Computed values

crystal, case, theory, remark, maximum O displacement from the ideal position [Å]
rutile TiO2 supercell (16 formula units) with 2 In and 1 Mo substituting for Ti atoms, "minimum-energy configuration among those examined, symmetry P1, at zero applied stress", r²SCAN+rVV10, not checked against measurements; the rutile cell can't hold a distortion that may lower it, 0.22
perovskite BaTiO3 with 1 C for Ti in 8 formula units, "stress-free, space group R3m", r²SCAN+rVV10, not checked against measurements; functionals give different forms of the perovskite cell, 0.34
rutile TiO2 supercell (16 formula units) with 1 Dy and 1 Ta substituting for Ti atoms, "energetically most favorable arrangement found, stress-free monoclinic cell (Cm)", r²SCAN+rVV10, not checked against measurements; the rutile cell can't hold a distortion that may lower it, 0.34